Computed values

AuCu3-type YIn3 (space group Pm-3m), r2SCAN structure
functional: r2SCAN + spin-orbit coupling
ballistic conductance per area (across the (001) plane): 0.657 ×10¹⁵ S/m²
ballistic conductance per area (across the (110) plane): 0.657 ×10¹⁵ S/m²
ballistic conductance per area (across the (111) plane): 0.646 ×10¹⁵ S/m²

Ru (space group Fm-3m), in tension along [100], other stresses relaxed
functional: r2SCAN
remark: this method missed its lab check; in r2SCAN an instability sets in before the peak
ideal tensile strength (first peak of the true stress): 49.3 GPa
ratio of the ideal strength to the Young's modulus: 0.145

GaN, point defect O_i, neutral, 1e20 defects/cm³, averaged over directions
functional: r2SCAN + T-matrix and Boltzmann transport
remark: this method missed its lab check; rough, as an atom is too loosely held to be harmonic
lattice thermal conductivity at 300 K (free paths limited by boundaries to 20 nm): 17.0 W/(m K)
lattice thermal conductivity at 300 K (free paths limited by boundaries to 100 nm): 37.2 W/(m K)
lattice thermal conductivity at 300 K (free paths limited by boundaries to 1000 nm): 62.6 W/(m K)

clean TiSi2(001) with the C54 structure, inhibitor layer of aniline (bound by aniline → C6H6N* + H*), 1.57 nm² cell
functional: RPBE//r2SCAN+rVV10
remark: r2SCAN+rVV10 missed its lab check on layers' densities and losses; the slab has a lower form
reaction energy per added molecule (from 0 to 0.6 per nm²): -0.23 eV
reaction energy per added molecule (from 0.6 to 1.3 per nm²): -0.03 eV
reaction energy per added molecule (from 1.3 to 1.9 per nm²): -0.40 eV
reaction energy per added molecule (from 1.9 to 2.6 per nm²): -0.21 eV
reaction energy per added molecule (from 2.6 to 3.2 per nm²): -0.18 eV
reaction energy per added molecule (from 3.2 to 3.8 per nm²): 0.15 eV

one Sc atom on free-standing monolayer h-BN with a single B vacancy whose 3 rim atoms are replaced by O
functional: rev-vdW-DF2 on r2SCAN+rVV10 geometries
remark: the same calculation in r2SCAN+rVV10 missed its lab check
binding energy (at its deepest site, against the free atom, positive if bound): 1.47 eV
energy relative to the free atom (at the transition state for passing through): 0.35 eV
energy relative to an adatom on the pristine sheet (at its deepest site): -0.93 eV
energy relative to an adatom on the pristine sheet (at the transition state for passing through): 0.89 eV

product complex for the gas-phase ligand-exchange reaction NbBr5 + Al(CH3)3 → Nb(CH3)Br4 + Al(CH3)2Br, singlet
functional: ωB97X-D3(BJ)
Nb-Br distance (bond that the reaction breaks): 2.75 Å
Nb-Br Mayer bond order (bond that the reaction breaks): 0.62
Al-C distance (bond that the reaction breaks): 5.05 Å
Al-C Mayer bond order (bond that the reaction breaks): 0.00
Nb-C distance (bond that the reaction forms): 2.13 Å
Nb-C Mayer bond order (bond that the reaction forms): 1.18

an extra Al atom in amorphous Zr2Al2O7, charge +3, mean over cells' lowest sites
functional: r2SCAN
remark: a learned potential made the glass
Bader charge of Al: 2.58 e
net spin moment: 0 μB

gaseous GeMe2(OMe)2⁺, doublet, cation of: dimethoxydimethylgermane
functional: ωB97X-D3(BJ)
lowest Hirshfeld spin population on one methoxo ligand: 0.00
highest Hirshfeld spin population on one methoxo ligand: 0.95

SiO2(101) (α-cristobalite) terminated by 2.4 OH and 2.4 trimethylsilyloxy groups per nm², band of the O-H stretch of OH bonded to Si (3 modes per cell), 1.6 nm² cell
functional: PBEsol
remark: such values missed their lab check in r2SCAN+rVV10; one of several forms of this termination
harmonic wavenumber (intensity-weighted mean): 3679 cm-1

LaRh2Ge2 (space group I4/mmm), r2SCAN structure
functional: r2SCAN + spin-orbit coupling
mean Fermi velocity: 5.40 ×10⁵ m/s

gaseous Cu(dmap), name: (1-dimethylamino-2-propoxo)copper
functional: PBE0-D3(BJ)//ωB97X-D3(BJ)
remark: not checked against measurements; the double hybrid and the other functionals disagree
vertical ionization energy: 7.04 eV

replacement of H2O by F⁻ in aqueous [CoF5(H2O)]²⁻ to form [CoF6]³⁻
functional: ωB97M-V/C-PCM//B3LYP-D4 with no outer waters
remark: the same calculation in ωB97M-V/SMD missed its lab check; a species may have a lower form
log10 of the binding constant at 25 °C: 3.6

uncovered (111) face of iridium, O atom (bonded to H and C, and to Ir of the surface; donating an H bond to O) of intact adsorbed hexafluoroacetylacetone (enol), coverage 0.98 per nm²
functional: r2SCAN ΔSCF on r2SCAN+rVV10 geometries
remark: its lab check passed, but had no case like this
core-level O 1s binding energy (from the Fermi level, calibrated to one measured line): 532.17 eV

initially clean Cu(100) after adsorption of 11.8 Cl atoms per nm², reaction 1/2 Cl2(g) → Cl(surface), 1.01 nm² cell
functional: RPBE//r2SCAN+rVV10
remark: r2SCAN+rVV10 missed its lab check; a rebuilt layer, which a real surface needn't reach
mean reaction energy (from zero up to this coverage): -1.22 eV
mean reaction energy (from 7.9 per nm² up to this coverage): -0.59 eV

aqueous conversion of [CuF(OH)(H2O)3] (square pyramidal, doublet) to [CuF(OH)(H2O)4] (octahedral, doublet), balanced by liquid water
functional: LC-ωPBE-D3(BJ)/SMD//B3LYP-D4 with no outer waters
remark: not checked against measurements
standard Gibbs energy change at 25 °C: 12.3 kJ/mol

InBr3(C2H4)(g) dissociating to InBr3(g) and C2H4(g)
functional: r2SCAN-D4//ωB97X-D3(BJ)
remark: not checked against measurements
bond dissociation energy at 0 K: 0.52 eV